Computed values

compound	space group	system	method	specific surface energy [J/m2]
CsK8Br	R3m	(01-12) surface	r²SCAN+rVV10	0.15